First-principles data

Q: What does r²SCAN+U+rVV10 give for vanadium tetrafluoride (VF$_4$) (space group Cmmm)?
A: The average Bader charge of V is 2.41 e and the average Bader charge of F is -0.60 e.

Task: estimate the r2SCAN meta-GGA result for PtZrMg$_2$ (space group Cmcm).
Answer: orbital-resolved DOS at E$_F$ for Zr 4d (eV⁻¹ per Zr atom) 1.25 and orbital-resolved DOS at E$_F$ for Pt 5d (eV⁻¹ per Pt atom) 0.17

Q: What does r²SCAN+rVV10 give for C9H10O3 (space group P21)?
A: The density of states effective mass for electrons is 3.0 m_0, the N$_C$ (300 K) is 1.3e+20 cm⁻³, the energy difference between the first and second conduction bands is 0.32 eV, the m$_h$ is 5.2 m_0, the m$_h$* (DOS) is 4.5 m_0 and the valence band effective density of states N$_v$ at room temperature is 2.4e+20 cm⁻³.

Task: estimate the r²SCAN+U result for Fe$_5$O$_2$F$_8$ (space group P2$_1$/c).
Answer: hole mass along the b-axis 19 m_0 and c-axis hole effective mass 50 m_0

Q: What does r²SCAN+rVV10 give for Ba$_3$Ge$_2$Te$_6$ (space group I4/mmm)?
A: The interband contribution to ε$_2$ at 0.5 eV is 6.5, the interband contribution to ε$_2$ at 0.75 eV is 4.3, the interband contribution to ε$_2$ at 1 eV is 2.8, the interband contribution to ε$_2$ at 1.25 eV is 3.0, the interband contribution to ε$_2$ at 1.5 eV is 4.8 and the interband contribution to ε$_2$ at 2 eV is 2.6.

Task: estimate the r2SCAN meta-GGA result for GaZn$_{16}$Y$_2$ (space group R3m).
Answer: unscreened plasma frequency 4.31 eV, rms band velocity at the Fermi level 7.76 ×10⁵ m/s, ρ·λ 21.8 ×10⁻¹⁶ Ω m², minimum plasma frequency 4.06 eV, maximum plasma frequency 4.75 eV and best-axis ρλ 18.9 ×10⁻¹⁶ Ω m²

Q: What does r²SCAN+rVV10 give for Ba4As2Te (space group I41/amd)?
A: The per-atom electron population of the occupied Te(5s) states is 1.9, the Te 5s-band center vs. VBM (occupied states) is -10.71 eV, the per-atom electron population of the occupied Te(5p) states is 5.4 and the Te 5p-band center vs. VBM (occupied states) is -2.51 eV.

Task: estimate the r2SCAN meta-GGA result for MgLiRbS$_2$ (space group I$\bar{4}$m2).
Answer: bulk elastic modulus 28 GPa

Task: estimate the r2SCAN meta-GGA result for Na2AgNpSe4 (space group P2/m).
Answer: unscreened plasma frequency 1.24 eV, rms band velocity at the Fermi level 2.07 ×10⁵ m/s, ρ·λ 73.0 ×10⁻¹⁶ Ω m², minimum plasma frequency 0.82 eV, maximum plasma frequency 1.56 eV and best-axis ρλ 48.2 ×10⁻¹⁶ Ω m²

Q: What does r2SCAN meta-GGA give for Al$_3$Ti$_{10}$Sb$_3$ (space group P$\bar{6}$2m) (remark: metallic, and in good metals electrons carry most of the heat)?
A: The Pugh's ratio B/G is 1.95, the speed of sound (longitudinal) is 6.11 km s⁻¹, the v$_t$ is 3.37 km s⁻¹, the average sound velocity is 3.76 km s⁻¹, the characteristic Debye temperature Θ is 429 K and the κ$_{min}$ is 1.1 W/(m K).

Task: estimate the r2SCAN meta-GGA result for Ga$_6$PdRu$_5$ (space group Immm).
Answer: unscreened Drude plasma frequency ħω_p 5.03 eV, lowest of the three principal unscreened plasma energies 4.48 eV, lowest-energy plasmon 19.58 eV, total solar absorptance of an opaque surface 44 %, visible transmittance T$_{vis}$ at a film thickness of 10 nm 32 % and energy width ΔE of the hyperbolic window 0.00 eV

Task: estimate the r2SCAN meta-GGA result for PtIr$_3$Sc$_2$Si$_4$ (space group P$\bar{4}$m2).
Answer: average Bader charge of Sc 1.69 e, average Bader charge of Ir -2.41 e, average Bader charge of Pt -1.39 e and average Bader charge of Si 1.31 e